Computed values

Cu3Au-type Ag₃In, neutral Hᵢ defect, 32-atom host supercell / PBEsol+D3(BJ) (remark: doubtful: the k-mesh, or the interpolation on it, may be too coarse) / density of states within about 0.4 eV of the Fermi level: 0.287 states/eV per atom
Fe2P-type Pd₂Si / WC / density of states within about 0.4 eV of the Fermi level: 0.224 states/eV per atom
Ba₂Hg₃O₁₄Pd₇ (space group #12), Pt(Pd) defect (site 4 of 4), 1 of 7 replaced / WC / density of states within about 0.4 eV of the Fermi level: 0.211 states/eV per atom
Mg6SnPbO2 (space group I4/mmm), B substituting for O, 1 in 6 / PBE / density of states within about 0.4 eV of the Fermi level: 0.281 states/eV per atom
CHf₂N₂Zr (space group #6) / r2SCAN / density of states within about 0.4 eV of the Fermi level: 0.257 states/eV per atom
AgCaGe (space group #189) / TPSS / density of states within about 0.4 eV of the Fermi level: 0.532 states/eV per atom
WRu3O8 (space group R-3), F substituting for O (next to 3 Ru), 12.5% F / TPSS / density of states within about 0.4 eV of the Fermi level: 0.535 states/eV per atom
fluorite-type Al₂Cu, Ge(Al) defect, 6.25% Ge-doped / TPSS / density of states within about 0.4 eV of the Fermi level: 0.279 states/eV per atom
antiperovskite InLa₃N (space group #221), neutral V(In) defect, 40-atom host supercell / PBEsol / density of states within about 0.4 eV of the Fermi level: 0.682 states/eV per atom
B₈HfMoZr₂ (space group #47), neutral V(B) defect (site 1 of 2), 24-atom host supercell / RPBE / density of states within about 0.4 eV of the Fermi level: 0.189 states/eV per atom
Li₁₅Si₄ (space group #220), neutral Siᵢ defect, 38-atom host supercell / r2SCAN / density of states within about 0.4 eV of the Fermi level: 0.128 states/eV per atom
Co₃RuSi₈ (space group #221) / PBE / density of states within about 0.4 eV of the Fermi level: 0.403 states/eV per atom
Au₅Sn (space group #155) / LDA (remark: doubtful) / density of states within about 0.4 eV of the Fermi level: 0.245 states/eV per atom
Mg3Au (space group P63/mmc) / PBEsol / density of states within about 0.4 eV of the Fermi level: 0.305 states/eV per atom
Ca₂O₆TaV (space group #123) / PBE / density of states within about 0.4 eV of the Fermi level: 0.242 states/eV per atom / spin polarisation near the Fermi level: 62.81 % / largest spin moment on one atom: 1.611 μB
MoS₂Se₂Ti (space group #156), neutral V(Mo) defect (next to 3 S and 3 Se), 36-atom host supercell / LDA / density of states within about 0.4 eV of the Fermi level: 0.487 states/eV per atom